Formula	Space group	Case	Functional	Remark	Result
TiMoAlN (titanium molybdenum aluminum nitride)	P6_3mc	vanadium atom occupying a Mo lattice site, 1 in 8	optB88-vdW	-	DOS near E_F (about ±0.4 eV) 0.594 states/eV per atom
Ag-Sn compound Ag4Sn	I4/m	-	DFT (PBEsol)	-	computed E_gap 0.00 eV
La-Y-Li-Ag compound La2Y4LiAg5	I4/mmm	-	BEEF-vdW	-	average volume per atom 25.9 Å³ per atom
LiOsCl6	C2/m	neutral H interstitial, 32-atom cell	PBE0	-	computed HOMO-LUMO gap 1.086 eV; total spin magnetic moment of the cell 1 μ_B; highest spin magnetic moment among all atomic sites 1.889 μ_B
4H-SiC	-	Ni atom occupying a Si lattice site (Ni_{Si}) (site 2 of 2), 1 in 16	HSE06 hybrid DFT	doubtful	total spin magnetic moment of the cell 2 μ_B; highest spin magnetic moment among all atomic sites 1.338 μ_B
CV2	P-3m1	Cl substituting for C, 1 in 9	HSE06 hybrid DFT	doubtful	energy of substitution 3.66 eV
Y-Cu-Al compound Y3Cu2Al	P4/mmm	(110)-oriented surface, 4.9 Å film	r2SCAN+D3(BJ)-ATM	-	E_vac − E_F 3.20 eV
Pd-Cu compound PdCu3	P6_3/mmc	neutral H interstitial (H_{i}), 24-atom cell	mBEEF	-	DOS near E_F (about ±0.4 eV) 0.290 states/eV per atom